Computed values

ZnCdBe2Te4 (Cm, No. 8) by DFT-PBEsol -> mean distance from Te to its 2 nearest neighbours 2.473 Å
dibasic lead sulfate (Pb3SO6) (P2_1/m, No. 11), nanosheet, 2-layer by DFT (r2SCAN) -> ionization potential 6.74 eV
Ta3HfC4 (R-3m, No. 166), neutral antisite Hf on the Ta sublattice (HfTa) (site 1 of 2), 32-atom supercell, referenced to the pure elements by optB88-vdW (remark: doubtful: it includes the strain energy of another functional's geometry) -> defect formation energy -0.78 eV
SnGeSiN4 (P2_1/m, No. 11), neutral Ge vacancy (VGe), 28-atom host supercell by DFT (r2SCAN) -> net spin moment of the cell 4 μB, largest spin moment on one atom 0.701 μB
NiCo3Si8 (Pm-3m, No. 221), substitutional As impurity at the Si site (AsSi), 12.5% As doping by DFT (LDA) -> density of states within about 0.4 eV of the Fermi level 0.255 states/eV per atom
ZnNiLaSi(100) slab (Cmmm, No. 65), 8.3 Å thick layer by DFT-PBE -> surface energy 1.08 J/m²
AlCuCoTi(110) slab (Pmm2, No. 25), 4.4 Å thick layer by EAM (force field) -> surface energy 1.40 J/m²
Ga3AlO6 (R3), neutral Ga vacancy (site 3 of 3), 40-atom cell, from the pure elements by PBE+D3(BJ) (remark: doubtful: it includes the strain energy of another functional's geometry) -> defect formation energy 9.71 eV
GaAlNP (Pmc21) by GW (G0W0@PBE) -> theoretical band gap 1.69 eV
Hf6CN5 (C2/m, No. 12) by WC (remark: doubtful: it includes the strain energy of another functional's geometry) -> energy of formation -1.99 eV per atom
orthorhombic ruthenium diboride, substitutional Au impurity at the Ru site (AuRu), on 1 of 8 sublattice sites by WC -> density of states within about 0.4 eV of the Fermi level 0.356 states/eV per atom
Al5Cu4Ag (Cm, No. 8), neutral antisite Ag on the Cu sublattice (AgCu) (next to 2 Ag, 7 Al and 3 Cu), 30-atom supercell, referenced to the pure elements by PET-OMAD-S (machine-learned potential) -> defect formation energy 0.47 eV
TlNi2S2(100) slab (I4/mmm, No. 139), 3.7 Å thick layer by DFT (LDA) -> work function 4.76 eV
ZnCdAs4 (F222, No. 22), substitutional P impurity at the As site (PAs), on 1 of 16 sublattice sites by DFT-PBE -> substitution energy -0.03 eV
TaNb2CN2 (Imm2) by DFT-PBE -> density of states within about 0.2 eV of the Fermi level 0.324 states/eV per atom, shear modulus (Hill average) 152.2 GPa, Young's modulus (Hill average) 388.9 GPa
NbTaTi6Si8 (Cmmm, No. 65) by DFT-PBEsol -> energy of formation -0.55 eV per atom
ScHO2 (Cmc21) by vdW-DF-cx (remark: doubtful) -> mean electron mass 1.71 electron masses
zirconium pentatelluride (Cmcm, No. 63), nanosheet, 1-layer by MACE-MPA-0+D3(BJ) (machine-learned potential) -> energy of formation -0.36 eV per atom
Zr4CN3 (R-3m, No. 166) by DFT (LDA) -> density of states within about 0.4 eV of the Fermi level 0.272 states/eV per atom
HfZrSi2 (Pmc21), (010) surface, 10.6 Å film by MACE-MPA-0 (machine-learned potential) -> surface energy 2.23 J/m²
Bi3Sb3Se2STe6, nanosheet by HSE06@PBE (remark: doubtful: the step to a band edge, which was taken from another method's bands, may not hold here) -> theoretical band gap 1.30 eV
InTaO4, (001) film, about 8 Å thick by HSE06@PBE -> ionization potential 7.84 eV
VTaC (P3m1, No. 156), substitutional N impurity at the C site (N_C), on 1 of 9 sublattice sites by DFT-PBE -> density of states within about 0.4 eV of the Fermi level 0.487 states/eV per atom
AlBN2(11-20) slab (P3m1, No. 156), 7.1 Å thick layer by PW91 -> ionization potential 5.01 eV